{"compound": "ZrAgZn14", "space_group": "Amm2, no. 38", "method": "r2SCAN meta-GGA", "states at the Fermi level per eV per atom of its element (Zr 4d)": 0.94, "states at the Fermi level per eV per atom of its element (Ag 4d)": 0.038, "states at the Fermi level per eV per atom of its element (Zn 3d)": 0.007}
{"compound": "Y12Cu6Bi", "space_group": "Im-3, no. 204", "method": "r2SCAN meta-GGA", "mean Bader basin volume (Y) [Å³]": 21.6, "mean Bader basin volume (Cu) [Å³]": 28.4, "mean Bader basin volume (Bi) [Å³]": 50.1}